amorphous InGaZnO4 (cooled at 270 K/ps), O atom (bonded to 2 In and 1 Ga; 3.56 Å from the defect) at interstitial H (charge +1; as a hydroxyl; nearest metals Ga at 2.4 Å, Zn at 2.6 Å, Ga at 2.6 Å, In at 2.7 Å and In at 2.7 Å) by LAK on r²SCAN geometries (remark: such values missed their lab check; a learned potential made the glass) => ¹⁷O quadrupole coupling constant (C_Q) 4.48 MHz